α-aluminum(III) oxide, Al-site Ge, relaxed off-site Ge configuration, -3 charge state | HSE06 | on-site spring constant k_min of germanium in the most compliant direction: 16.7 eV/Å² | middle eigenvalue of the on-site force-constant matrix of Ge: 16.7 eV/Å² | on-site IFC of Ge (stiffest axis): 19.9 eV/Å²
polar Pca2₁ phase of Hf0.5Zr0.5O2 with 3.12 cat.% Ga and F on 1.56% of anion sites, at zero stress, one Zr16Hf15GaO63F SQS realization, spatially uniform switching, roles of polar and spacer layers exchanged | r²SCAN+rVV10 (remark: not checked against measurements; another path to the same state is lower) | ferroelectric switching barrier: 92.8 meV per formula unit
HfO2:Lu,Nb (6.25 and 6.25 cat%, respectively) in the monoclinic P21/c phase, unstressed, disorder represented by a single Hf28Lu2Nb2O64 quasirandom cell | r²SCAN | one third of the trace of the static dielectric tensor at fixed strain: 18.5 | smallest eigenvalue of the static εr tensor at zero strain change: 15.1 | intermediate principal static dielectric constant at constant strain: 19.4 | largest principal low-frequency dielectric constant, clamped (fixed strain): 21.2
W(CO)6 adsorbed on the α-quartz SiO2 (0001) surface (9.7 geminal silanols nm⁻²), 0.70 intact molecules per nm² | RPBE-D3//r²SCAN+rVV10 (remark: the same calculation in r2SCAN+rVV10 missed its lab check) | E_slab+ads − E_slab − E_ads,free: -0.49 eV